Calculated properties

When monoclinic InCa₂TeO₆ (space group P2₁/c) is calculated with r2SCAN, the least plasma energy over polarisations is 1.89 eV, the ratio of the second-greatest to the greatest of the three principal plasma energies is 0.75, the share of sunlight that a flat surface absorbs is 79 %, the transmittance of daylight through a film 10 nm thick is 79 %, the plasmonic quality −ε1/ε2 at 633 nm is 0.00 and the reflectance at 633 nm is 16 %.
We ran r2SCAN+rVV10 on trigonal Sc₂LuSe₆ (space group P3̄m1) and found that its least plasma energy over polarisations is 0.32 eV, its ratio of the second-greatest to the greatest of the three principal plasma energies is 1, its share of sunlight that a flat surface absorbs is 70 %, its transmittance of daylight through a film 200 nm thick is 0.00 %, its plasmonic quality −ε1/ε2 at 555 nm is 0.00 and its reflectance at 555 nm is 29 %.
When cubic GaMgLi₂ (space group P4̄3m) is calculated with r2SCAN, the least plasma energy over polarisations is 6.26 eV, the ratio of the second-greatest to the greatest of the three principal plasma energies is 1, the share of sunlight that a flat surface absorbs is 33 %, the transmittance of daylight through a film 10 nm thick is 32 %, the plasmonic quality −ε1/ε2 at 633 nm is 0.00 and the reflectance at 633 nm is 20 %.
When orthorhombic Bi₂Ca₁₁O₁₁ (space group Pmna) is calculated with r2SCAN, the least plasma energy over polarisations is 0.00 eV, the ratio of the second-greatest to the greatest of the three principal plasma energies is 0.61, the share of sunlight that a flat surface absorbs is 61 %, the transmittance of daylight through a film 10 nm thick is 73 %, the plasmonic quality −ε1/ε2 at 633 nm is 0.00 and the reflectance at 633 nm is 46 %.
When TmH2 (space group Fm-3m) (wavelength: 555, thickness: 200) is calculated with PBEsol, the least plasma energy over polarisations is 4.98 eV, the ratio of the second-greatest to the greatest of the three principal plasma energies is 1, the width of the clear window above the lowest plasmon is 0.50 eV, the reflectance at 555 nm is 24 %, the plasmonic quality −ε1/ε2 at 555 nm is 0.00 and the lightness L* is 54.
When Sr2NdO3 (space group Immm) is calculated with r2SCAN+rVV10, the least plasma energy over polarisations is 4.13 eV, the ratio of the second-greatest to the greatest of the three principal plasma energies is 0.98, the share of sunlight that a flat surface absorbs is 39 %, the transmittance of daylight through a film 10 nm thick is 92 %, the plasmonic quality −ε1/ε2 at 633 nm is 1.72 and the reflectance at 633 nm is 64 %.
When orthorhombic CdPtNiMgCa₈ (space group Imm2) (wavelength: 633, thickness: 10) is calculated with r2SCAN, the least plasma energy over polarisations is 2.22 eV, the ratio of the second-greatest to the greatest of the three principal plasma energies is 0.99, the reflectance at 633 nm is 69 %, the plasmonic quality −ε1/ε2 at 633 nm is 0.99, the lightness L* is 86 and the redness a* is -2.
We ran r2SCAN on orthorhombic Sr₃NaSi₄ (space group Pmm2) and found that its least plasma energy over polarisations is 0.41 eV, its ratio of the second-greatest to the greatest of the three principal plasma energies is 0.93, its share of sunlight that a flat surface absorbs is 65 %, its transmittance of daylight through a film 10 nm thick is 35 %, its plasmonic quality −ε1/ε2 at 300 nm is 0.00 and its reflectance at 300 nm is 43 %.
We ran r2SCAN on BaLaPd2O4 (space group P4/mmm) and found that its least plasma energy over polarisations is 0.45 eV, its ratio of the second-greatest to the greatest of the three principal plasma energies is 1, its share of sunlight that a flat surface absorbs is 65 %, its transmittance of daylight through a film 10 nm thick is 68 %, its plasmonic quality −ε1/ε2 at 633 nm is 0.00 and its reflectance at 633 nm is 20 %.
When monoclinic Sc₃Lu₂O₇ (space group C2/m) is calculated with r2SCAN, the least plasma energy over polarisations is 0.95 eV, the ratio of the second-greatest to the greatest of the three principal plasma energies is 0.46, the share of sunlight that a flat surface absorbs is 74 %, the transmittance of daylight through a film 10 nm thick is 89 %, the plasmonic quality −ε1/ε2 at 633 nm is 0.00 and the reflectance at 633 nm is 15 %.
We ran r2SCAN on cubic AgSe (space group F4̄3m) (wavelength: 633, thickness: 10) and found that its least plasma energy over polarisations is 5.15 eV, its ratio of the second-greatest to the greatest of the three principal plasma energies is 1, its width of the clear window above the lowest plasmon is 0.96 eV, its reflectance at 633 nm is 81 %, its plasmonic quality −ε1/ε2 at 633 nm is 3.47 and its lightness L* is 88.
We ran r2SCAN on cubic Al₇MgCu₂₄S₃₂ (space group P4̄3m) (wavelength: 555, thickness: 200) and found that its least plasma energy over polarisations is 2.77 eV, its ratio of the second-greatest to the greatest of the three principal plasma energies is 1, its plasmonic quality −ε1/ε2 at 555 nm is 0.00, its width of the hyperbolic range of photon energy is 0.00 eV and its contrast of the reflectance between polarisations at 555 nm is 0 points.